Computed values

| compound | space group | case | method | remark | result |
|---|---|---|---|---|---|
| intermetallic MgAu8Ga2 | #2 | - | r2SCAN+SOC | - | density of states within about 0.4 eV of the Fermi energy 0.254 states/eV per atom |
| Li2NiO2 | - | (0001) film, about 10 Å thick, with Ag for the outermost Li | PBEsol+DMFT | - | calculated band gap 0.00 eV |
| tantalum chromium aluminum carbide TaCrAlC | #187 | (11-20) slab, slab thickness = 6.0 Å | r2SCAN meta-GGA | - | magnetic moment per atom 0.57 μB/atom |
| (0 1 0) CsAuClF2 surface | #12 | slab thickness = 9.8 Å | HSEsol | doubtful: it includes the strain energy of another functional's geometry | surface energy σ 0.13 J/m^2 |
| In5AlN4As2 | #156 | Pb-on-In substitution (PbIn) (site 1 of 5), on 1 of 15 sublattice sites | r2SCAN+SOC | doubtful: it includes the strain energy of another functional's geometry | ΔE_sub 1.00 eV |
| ZnGaNO | #29 | As-on-N substitution (AsN), on 1 of 8 sublattice sites | DFT-LDA | doubtful: it includes the strain energy of another functional's geometry | ΔE_sub 2.81 eV |
| BiSO | I4/mmm | - | HSE06 hybrid DFT | - | calculated band gap 1.10 eV |
| (1 1 0) intermetallic YMnAu4 surface | #123 | slab thickness = 10.0 Å | DFT-LDA | - | work function 4.14 eV |
| (3 1 1) alpha-Sn surface | #227 | H-passivated thin film, t = 9.9 Å | r2SCAN meta-GGA | - | film thickness t between the outermost non-hydrogen atom centers 9.461 angstrom; minimum interatomic distance excluding H atoms 2.815 angstrom |
| GeSSe | - | As-on-Se substitution (AsSe) in a sheet, 12.5% As doping | HSE06 hybrid DFT | doubtful | work function 3.94 eV |
| Th2Al2C3 | Pnnm | Zr substituting for Th, 1 in 8 | r2SCAN meta-GGA | - | unit-cell parameter a 5.401 angstrom; unit-cell edge length b 11.51 angstrom; length of lattice vector c 3.481 angstrom; avg. dopant–NN distance (6 neighbors) 2.498 angstrom; relative change in mean atomic volume -2.203 % |
| intermetallic ScHf2Ga9 | #123 | neutral vacant Sc site (VSc), supercell size: 48 atoms, reference: pure elements | r2SCAN meta-GGA | - | formation energy E_f 2.18 eV |